DFT results

the reaction Ru(PF2)2(PF3)* → Ru(PF2)2* + PF3* on Ru(0001)
functional: rev-vdW-DF2
remark: this method missed its lab check; a ligand is bound by another atom than usual
activation barrier from the adsorbed reactant: 0.45 eV

CH₃C(O)₂CHC(CH₃)O* → CH₃C(CH)O* + CH₃C(O)O* on Mo(321)
functional: r2SCAN+rVV10//rev-vdW-DF2
remark: the same calculation in rev-vdW-DF2 missed its lab check
activation barrier from the adsorbed reactant: 0.47 eV